Computed values

Compound, Symmetry, System, Method, Remark, Result
MnTiSb2, P-3m1, -, r²SCAN, -, volume 22 Å³/atom
Mn6Bi2P, P-62m, no spin, optB88-vdW, -, density of states within about 0.2 eV of the Fermi level 2.403 states/eV per atom
LiSb3O4Cl2, Amm2, -, PBEsol, without LO-TO splitting, highest zone-center phonon frequency 560 cm-1
half-Heusler ErPdBi, -, -, r²SCAN, -, formation energy -1.1 eV/atom
tetragonal BiFeO3, -, +3% uniaxial strain along [100], PBEsol+DMFT, -, largest lasting moment of a d shell in the paramagnet 4.667 μB; largest instantaneous moment of a d shell 4.697 μB
C2N2, Pbca, at 2 GPa, GLLB-SC, -, calculated band gap 6.7 eV
ZrNI, -, "sheet, on the lattice of UNI", HSE06, -, calculated band gap 2.6 eV
Ni3Au2CuSn2, Pm, "+2.4% uniaxial strain along [100], other dimensions held", r²SCAN, -, "density of states within about 0.2 eV of the Fermi level 0.544 states/eV per atom; energy relative to the unstrained cell 4.689 meV/atom; uniaxial stress, positive in tension 3.900 GPa"
C12H9NOS2, P21/c, -, r2SCAN+D3(BJ), -, hole mass (harmonic mean over directions) 1.919 m_e
In3TiSn2N2, P3m1, -, vdW-DF3-opt2, -, volume 20 Å³/atom
PdAuGa2, P4/mmm, -, r2SCAN+SOC, doubtful, mean Fermi velocity 9.839 10⁵ m/s
Sr2SnH8, C2/m, +2% biaxial strain in the (001) plane, HSE06, -, longest distance from H to its first shell of neighbours 2.433 Å; strain normal to the (001) plane -1.020 %